Computed values

formula; symmetry; theory; result
lutetium monosilicide; Cmcm; DFT (r2SCAN); resistivity–mean free path product along the worst axis 45.9 ×10⁻¹⁶ Ω m²
ScMnGe; P-62m; DFT (r2SCAN); "average QTAIM atomic volume of Sc 11.6 Å3; average QTAIM atomic volume of Mn 15.5 Å3; average QTAIM atomic volume of Ge 24.7 Å3"
Sc3SiC; P4/mbm; DFT (r2SCAN); "lightness (L*) 72; a* coordinate in CIELAB color space -1; b* value 4; chroma C* 4"
C2H8AgAsF6N2; Pnma; r2SCAN+rVV10; "energy above the convex hull 149 meV/atom; energy of cohesion 3.80 eV atom⁻¹; D_calc 2.91 g/cc"
CsReOF6; P2_1/c; DFT (r2SCAN); "average Bader charge of Cs 0.97 e; average Bader charge of Re 3.39 e; average Bader charge of O -0.67 e; average Bader charge of F -0.62 e"
Hg2CdZnS4; I-42m; DFT (r2SCAN); "bulk-to-shear modulus ratio 3.36; longitudinal wave velocity 3.81 km s⁻¹; transverse speed of sound 1.76 km s⁻¹; average speed of sound 1.98 km s⁻¹; characteristic Debye temperature Θ 205 K; minimum lattice contribution to the thermal conductivity 0.49 W/m-K"
KBa2BiO5; Immm; DFT (r2SCAN); splitting of the top two valence bands 0.03 eV
SrPtTe; P6_3/mmc; r2SCAN+rVV10; "principal EFG component Vzz at the Sr site -0.43 ×10²¹ V/m²; EFG asymmetry (Sr) 0.00; Sr NQCC (absolute value) 3.19 MHz; highest NQR transition frequency for Sr 0.532 MHz; principal EFG component Vzz at the Te site -28.3 ×10²¹ V/m²; EFG asymmetry (Te) 0.00"
Cd4TeSe3; Pmm2; GW (G0W0 from r2SCAN); calculated energy gap 1.5 eV
RbK2IF8; I-4m2; r2SCAN shifted to the HSE06 gap; "refractive index in the long-wavelength limit 1.61; electronic dielectric constant 2.59; refractive index n (λ = 589 nm) 1.64; long-wavelength birefringence 0.002; birefringence (λ = 589 nm) 0.003; constringence 28"
Ti2Ge; I4/mcm; DFT (r2SCAN); volume per atom 16 Å³ per atom
NbCoGa; P6_3/mmc; DFT (r2SCAN); "real permittivity ε′ at 633 nm -0.90; imaginary permittivity ε″ at 633 nm 27"